Calculated properties

Ir2Mn [Cmmm], [010] axis strained by +3.6%, remaining dimensions unchanged; r²SCAN (remark: doubtful: two programs disagree under PBEsol); minimum distance from Ir to its nearest neighbors 2.680 Å
CdIrSr2 [Cm]; GGA-PBEsol; minimum distance from Ir to its nearest neighbors 2.647 Å; maximum first-shell Ir–neighbour separation r_max 2.647 Å